Computed values

Zn2Au4Ca3 (C2/m) | r²SCAN | formation energy: -0.7 eV/atom
ScBi2Na3Te6 (C2/m) | r2SCAN+rVV10 shifted to the HSE06 gap | refractive index at long wavelengths: 3.26 | electronic permittivity: 10.7 | refractive index at 589 nm: 4.25 | birefringence at long wavelengths: 0.439 | birefringence at 589 nm: 1.218 | onset of direct absorption at 1 per μm: 2.27 eV
SnZnCa2 (Fm-3m) | r²SCAN | permittivity at 633 nm (ε1): -4.2 | permittivity at 633 nm (ε2): 14
Au2Sc3La (Pmc21) | r²SCAN | shear modulus: 23.8 GPa | Young's modulus: 64.3 GPa | Poisson ratio: 0.35 | density: 7.83 g/cm³ | hydrostatic bulk modulus: 70.0 GPa | universal anisotropy index: 0.76
Sn2ZnPdBa (P4/nmm) | r²SCAN | resistivity times mean free path along worst axis: 36.7 ×10⁻¹⁶ Ω m²
Sn3GaSc2 (I41/amd) | r²SCAN | states at the Fermi level: 0.44 per eV per atom
Sr6AsS4 (Cmcm) | r2SCAN+rVV10 | plasma frequency: 0.20 eV | rms Fermi velocity: 1.70 ×10⁵ m/s | lowest plasma frequency: 0.15 eV | highest plasma frequency: 0.23 eV | spin polarisation of current: 6 %
RbPbBiBr6 (P-31c) | r2SCAN+rVV10 shifted to the HSE06 gap | refractive index at long wavelengths: 2.01 | electronic permittivity: 4.04 | refractive index at 589 nm: 2.10 | birefringence at long wavelengths: 0.019 | birefringence at 589 nm: 0.025 | Abbe number: 15